Computed values

When cadmium thiogallate (CdGa$_{2}$S$_{4}$) is calculated with GGA-PBEsol, the formation energy is -0.71 eV/atom. When trigonal Ga$_{3}$N$_{2}$P (P3m1) is calculated with r²SCAN, the formation energy is -0.37 eV/atom. When ZnGa2S4 (Fd-3m) is calculated with PBE+D3(BJ), the formation energy is -0.74 eV/atom. We ran PBE+U on cubic Mn$_{4}$Fe$_{3}$BaO$_{12}$ (Im$\bar{3}$) and found that its formation energy is -1.88 eV/atom. We ran GGA-PBEsol on monoclinic RuTiCN (Cm) and found that its formation energy is -0.46 eV/atom. When tetragonal ZrHf$_{3}$O$_{8}$ (P$\bar{4}$m2) is calculated with TPSS (remark: doubtful: it includes the strain energy of another functional's geometry), the formation energy is -3.55 eV/atom. We ran GGA-PBEsol on Hg2Al3InSe8 (C2) and found that its formation energy is -0.61 eV/atom. When CaCuOTe (Pmmm) is calculated with GGA-PBE, the formation energy is -0.70 eV/atom.